{"formula": "monoclinic Na3SiH7", "sg": "C2/m", "xc": "r²SCAN + SOC", "magnitude of the valence-band spin splitting [meV]": 0.00, "spin-splitting coefficient α_VB [eV Å]": 0.00, "conduction-electron spin splitting [meV]": 0.00, "linear spin-splitting coefficient of the conduction band [eV Å]": 0.00}
{"formula": "tetragonal Ba8As5I", "sg": "I-4", "xc": "r²SCAN+rVV10", "principal EFG component V_zz at the I site [×10²¹ V/m²]": 3.04, "η of the EFG at I": 0.00, "I quadrupolar coupling constant C_Q (absolute value) [MHz]": 50.5, "highest zero-field quadrupole resonance frequency of the I nuclei [MHz]": 15.2}
{"formula": "orthorhombic Sr2PdH4", "sg": "Pnma", "xc": "DFT (r2SCAN)", "occupation n_4d per Pd atom": 9.6, "occupied Pd 4d band centre relative to the VBM [eV]": -2.43, "occupation n_1s per H atom": 1.5, "occupied H 1s band centre relative to the VBM [eV]": -3.67}
{"formula": "orthorhombic Fe2PdP", "sg": "Cmcm", "xc": "DFT (r2SCAN)", "ΔE_f [eV per atom]": -0.26}
{"formula": "monoclinic Ta2Se3", "sg": "C2/m", "xc": "r²SCAN+rVV10", "elastic shear modulus [GPa]": 31.8, "modulus of elasticity in tension [GPa]": 79.4, "Poisson ratio": 0.25, "ρ_calc [g/cm³]": 8.95, "B [GPa]": 36.9, "universal elastic anisotropy index": 9.7, "expt.": "Ta2Se3 (Mo2S3 type, P21/m): density = 10.04 g/cm³ (X-ray density, X-ray diffraction)"}
{"formula": "hexagonal Ca2Pd6P3", "sg": "P-62m", "xc": "DFT (r2SCAN)", "average QTAIM atomic volume of Ca [Å3]": 12.7, "average QTAIM atomic volume of Pd [Å3]": 18.5, "average QTAIM atomic volume of P [Å3]": 17.5}
{"formula": "triclinic C15H15ClN4O4", "sg": "P-1", "xc": "r²SCAN+rVV10", "closest H–O contact distance [Å]": 1.00, "closest C–H contact distance [Å]": 1.08, "closest O–N contact distance [Å]": 1.23, "closest C–O contact distance [Å]": 1.24, "nearest-neighbour N–N distance [Å]": 1.27, "closest C–N contact distance [Å]": 1.33}
{"formula": "tetragonal Ni6AlGe", "sg": "P4/mmm", "xc": "DFT (r2SCAN)", "N(E_F) [per eV per atom]": 0.66}
{"formula": "orthorhombic LaSc5In6", "sg": "Immm", "xc": "DFT (r2SCAN)", "ΔE_f [eV per atom]": -0.50}
{"formula": "tetragonal Co2RuIr9", "sg": "P4/mmm", "xc": "DFT (r2SCAN)", "average Bader charge of Co [e]": 0.62, "average Bader charge of Ru [e]": 0.41, "average Bader charge of Ir [e]": -0.18}
{"formula": "orthorhombic Y3Ga2Al3", "sg": "Cmcm", "xc": "DFT (r2SCAN)", "N(E_F) [per eV per atom]": 0.46}
{"formula": "SrRh4B", "sg": "P6/mmm", "xc": "DFT (r2SCAN)", "ΔE_f [eV per atom]": -0.33}